Computed values

Sn3GeSi2N8 [Pm] / PBE+D3 / computed band-gap energy: 1.32 eV